Computed values

- Ba2Mg2Pd [C2/c]: r2SCAN meta-GGA shortest Mg–Pd distance 2.68 angstrom, shortest Ba–Pd distance 3.26 angstrom
- AlS [Imm2]: r2SCAN meta-GGA energy above hull (E_hull) 74 meV per atom, atomization energy per atom 4.24 eV per atom, crystal density 2.09 g/cm³
- CdZnSeS [P3m1]: r2SCAN meta-GGA Cd-site Vzz -2.27 ×10²¹ V/m², (Vxx − Vyy)/Vzz at the Cd site 0.00, Zn-site Vzz -0.176 ×10²¹ V/m², (Vxx − Vyy)/Vzz at the Zn site 0.00, Zn quadrupolar coupling constant CQ (absolute value) 0.518 MHz, frequency of the uppermost Zn NQR line 0.155 MHz
- V4Ru3Pt2 [C2/m]: r2SCAN meta-GGA V/N 13.8 Å³/atom
- Zr3SiO [Cmcm]: r2SCAN meta-GGA volume-specific absorption cross-section σ_abs/V of a small sphere in H₂O (400–700 nm) 16 μm²/μm³, volume-specific absorption cross-section σ_abs/V of a small sphere in H₂O (700–1350 nm) 5.5 μm²/μm³
- Ba2AuBi2 [C2/m]: r2SCAN+rVV10 volume-specific absorption cross-section σ_abs/V of a small sphere in H₂O (400–700 nm) 15 μm²/μm³, volume-specific absorption cross-section σ_abs/V of a small sphere in H₂O (700–1350 nm) 3.5 μm²/μm³
- Cd2GeP4 [Pnma]: r2SCAN meta-GGA dNN(P–P) 2.21 angstrom, shortest Ge–P distance 2.31 angstrom, shortest Cd–P distance 2.60 angstrom
- Ba2SnBr [C2/m], 119Sn Mössbauer parameters: r2SCAN+rVV10 Sn Mössbauer isomer shift with respect to CaSnO3 or SnO2 2.02 mm/s, tin quadrupole splitting Δ -1.77 mm/s, Sn-site Vzz 20.5 ×10²¹ V/m², (Vxx − Vyy)/Vzz at the Sn site 0.51
- Ca3FeAlZr2SiO12 [I-42d]: r2SCAN+U single-crystal elastic constant C11 245 GPa, single-crystal elastic constant C12 71.3 GPa, single-crystal elastic constant C13 78.7 GPa, single-crystal elastic constant C33 246 GPa, single-crystal elastic constant C44 63.6 GPa, single-crystal elastic constant C66 58.0 GPa
- SrLa4ON4 [I4/m]: r2SCAN meta-GGA n-type DOS effective mass 1.0 m₀, effective density of states in the conduction band at 300 K 2.5e+19 cm⁻³, energy separation between the two lowest conduction bands 0.72 eV, valence-band hole effective mass 0.97 m₀, hole DOS mass mdh 4.9 m₀, Nv at 300 K 2.7e+20 cm⁻³
- GdSb2O4Cl [P4/mmm]: r2SCAN meta-GGA hole effective mass mh* in the (001) plane 0.69 m₀, c-axis hole effective mass 1.9 m₀
- CsAs2Te4 [P1]: r2SCAN+rVV10 V/N 37.5 Å³/atom